First-principles data

With r²SCAN, we obtain for Rh3ZnAl2 [P-3m1] a lowest principal value of ρe-ph at 300 K from the r2SCAN functional of 3.02 uOhm cm, a resistivity anisotropy ρ_max/ρ_min (r2SCAN) of 1.39, a phonon-limited resistivity at 77 K from the Ziman formula (r2SCAN) of 0.42 uOhm cm, a temperature coefficient of resistivity (TCR) due to electron-phonon scattering at 300 K, calculated with r2SCAN of 0.38 % per K, a τ_Drude(300 K) of 55.8 fs and a r2SCAN plasma frequency of 5.13 eV.
Calculations on La3SnC [Pm-3m] with r²SCAN yield a lowest principal value of ρe-ph at 300 K from the r2SCAN functional of 96.48 uOhm cm, a resistivity anisotropy ρ_max/ρ_min (r2SCAN) of 1, a phonon-limited resistivity at 77 K from the Ziman formula (r2SCAN) of 17.67 uOhm cm, a temperature coefficient of resistivity (TCR) due to electron-phonon scattering at 300 K, calculated with r2SCAN of 0.36 % per K, a Drude momentum relaxation time at T = 300 K calculated with r²SCAN of 5.6 fs and a r2SCAN plasma frequency of 3.00 eV.
Calculations on NaTl-type LiZn [Fd3̄m, no. 227] with r²SCAN yield a lowest principal value of ρe-ph at 300 K from the r2SCAN functional of 7.46 uOhm cm, a resistivity anisotropy ρ_max/ρ_min (r2SCAN) of 1, a phonon-limited resistivity at 77 K from the Ziman formula (r2SCAN) of 1.10 uOhm cm, a temperature coefficient of resistivity (TCR) due to electron-phonon scattering at 300 K, calculated with r2SCAN of 0.38 % per K, a τ_Drude(300 K) of 10.1 fs and a r2SCAN plasma frequency of 8.08 eV.
Calculations on the Li-La-Pd compound Li₂LaPd₂ [I4/mmm, no. 139] with r²SCAN yield a lowest principal value of ρe-ph at 300 K from the r2SCAN functional of 15.72 uOhm cm, a resistivity anisotropy ρ_max/ρ_min (r2SCAN) of 1.03, a phonon-limited resistivity at 77 K from the Ziman formula (r2SCAN) of 3.29 uOhm cm, a temperature coefficient of resistivity (TCR) due to electron-phonon scattering at 300 K, calculated with r2SCAN of 0.352 % per K, a τ_Drude(300 K) of 15.4 fs and a r2SCAN plasma frequency of 4.44 eV.
With r²SCAN, we obtain for sodium palladium hydride (Na₂PdH₂) [I4/mmm, no. 139] a lowest principal value of ρe-ph at 300 K from the r2SCAN functional of 25.34 uOhm cm, a resistivity anisotropy ρ_max/ρ_min (r2SCAN) of 13.28, a phonon-limited resistivity at 77 K from the Ziman formula (r2SCAN) of 4.54 uOhm cm, a temperature coefficient of resistivity (TCR) due to electron-phonon scattering at 300 K, calculated with r2SCAN of 0.499 % per K, a τ_Drude(300 K) of 47.0 fs and a r2SCAN plasma frequency of 1.69 eV.
With r²SCAN, we obtain for cubic Laves phase HoAl₂ a lowest principal value of ρe-ph at 300 K from the r2SCAN functional of 33.39 uOhm cm, a resistivity anisotropy ρ_max/ρ_min (r2SCAN) of 1, a phonon-limited resistivity at 77 K from the Ziman formula (r2SCAN) of 4.47 uOhm cm, a relative temperature coefficient of the electron-phonon resistivity, d(ln ρ)/dT, at 300 K of 0.378 % per K, a Drude momentum relaxation time at T = 300 K calculated with r²SCAN of 10.2 fs and a r2SCAN plasma frequency of 3.79 eV.
With r²SCAN, we obtain for barium zinc silicide (BaZn₂Si₂) [I4/mmm, no. 139] a lowest principal value of ρe-ph at 300 K from the r2SCAN functional of 20.50 uOhm cm, a resistivity anisotropy ρ_max/ρ_min (r2SCAN) of 1.59, a phonon-limited resistivity at 77 K from the Ziman formula (r2SCAN) of 3.37 uOhm cm, a temperature coefficient of resistivity (TCR) due to electron-phonon scattering at 300 K, calculated with r2SCAN of 0.372 % per K, a Drude momentum relaxation time at T = 300 K calculated with r²SCAN of 13.8 fs and a r2SCAN plasma frequency of 3.90 eV.
With r²SCAN, we obtain for magnesium niobium boride (MgNbB₄) [Immm, no. 71] a lowest principal value of ρe-ph at 300 K from the r2SCAN functional of 7.49 uOhm cm, a resistivity anisotropy ρ_max/ρ_min (r2SCAN) of 2.19, a phonon-limited resistivity at 77 K from the Ziman formula (r2SCAN) of 0.61 uOhm cm, a relative temperature coefficient of the electron-phonon resistivity, d(ln ρ)/dT, at 300 K of 0.494 % per K, a Drude momentum relaxation time at T = 300 K calculated with r²SCAN of 17.4 fs and a r2SCAN plasma frequency of 5.28 eV.